According to GGA-PBEsol, titanium monosilicide (Cmmm, No. 65) has a volume per atom of 14.2 Å3/atom.
At the PET-OMAD-S+D3(BJ) (machine-learned potential) level, Cd4SeS3 (P-43m) shows a volume per atom of 24.8 Å3/atom.
According to GGA-PBEsol, a L12 Pd$_{3}$Au(111) slab (9.1 Å film) (remark: doubtful) has a N(E) within ~0.2 eV of E$_{F}$ of 1.520 states/eV per atom.
At the GLLB-SC level, FeC2N2Te2 (C2/m) shows a calculated band gap of 1.45 eV.
At the HSE06@PBE level, an In$_{2}$SeS(100) slab (Pmn2$_{1}$, No. 31) (8.2 Å film) shows a calculated direct gap E$_{g}$,dir of 2.048 eV.
At the r²SCAN level, tungsten substituting for tantalum in TaNb$_{2}$N$_{3}$ (P$\bar{6}$m2, No. 187) (1 in 4) shows a N(E) within ~0.4 eV of E$_{F}$ of 0.084 states/eV per atom.
According to PET-OMAD-S (machine-learned potential), Ga$_{2}$Al$_{3}$As$_{3}$Sb$_{2}$ (Cm, No. 8) has a bulk modulus of 58 GPa.
At the PBEsol+D3(BJ) level, CdZnCl$_{4}$ (C2/m, No. 12) shows a conduction-band effective mass of 0.33 mₑ.
At the GGA-PBE level, InGaAsP (P3m1) shows a volume per atom of 25.1 Å3/atom.
At the GGA-PBE level, a (110) slab of Sc$_{2}$BC$_{2}$ (about 9 Å thick, with Ga for the outermost Sc) shows a N(E) within ~0.2 eV of E$_{F}$ of 0.335 states/eV per atom.
At the vdW-DF-C09 level, antimony substituting for bismuth in IrInBi (F$\bar{4}$3m, No. 216) (1 in 8) (remark: doubtful: it includes the strain energy of another functional's geometry) shows a substitution energy of -0.49 eV.
According to GGA-PBE, a C54 titanium digermanide(001) slab (10.9 Å film) has an E$_{surf}$ of 1.51 J m-2.
According to GGA-PBE, the (101) surface of Bi2O2Se (I4/mmm) (7.5 Å film) has an E$_{vac}$ − E$_{CBM}$ of 3.04 eV.
At the AM05 level, TiNbGe$_{2}$ (Cmmm, No. 65) shows a N(E) within ~0.4 eV of E$_{F}$ of 0.589 states/eV per atom.
At the GGA-PBE level, titanium substituting for bismuth (site 2 of 2) in a sheet of GeBi$_{2}$Te$_{4}$ (1 in 8) (remark: doubtful) shows a total magnetization of the cell of 1 Bohr magnetons.
According to WC, a TiNb$_{3}$C$_{2}$N$_{2}$(11$\bar{2}$0) slab (P$\bar{6}$m2, No. 187) (7.6 Å film) has a N(E) within ~0.2 eV of E$_{F}$ of 0.733 states/eV per atom.